{"formula": "NiCoP2O7", "sg": "C2", "xc": "r2SCAN+U", "EFG tensor eigenvalue Vzz for Ni [×10²¹ V/m²]": 3.07, "(Vxx − Vyy)/Vzz at the Ni site": 0.19, "unsigned quadrupole coupling constant (QCC) of Ni [MHz]": 12.0, "Ni NQR frequency ν_NQR (highest line) [MHz]": 6.06, "EFG tensor eigenvalue Vzz for Co [×10²¹ V/m²]": 8.96, "(Vxx − Vyy)/Vzz at the Co site": 0.13}
{"formula": "Au6 Mg5 Pd1", "sg": "No. 71", "xc": "DFT-r2SCAN", "average volume of magnesium atoms by Bader partitioning [Å³]": 5.6, "average volume of palladium atoms by Bader partitioning [Å³]": 18.2, "average volume of gold atoms by Bader partitioning [Å³]": 26.6}
{"formula": "C₂₈H₂₄N₂O₄S₂", "sg": "No. 2", "xc": "r2SCAN+rVV10", "effective mass of electrons [m_0]": 4.40}
{"formula": "Cd1 Mg4 Te5", "sg": "No. 156", "xc": "DFT-HSE06", "computed band gap [eV]": 2.49}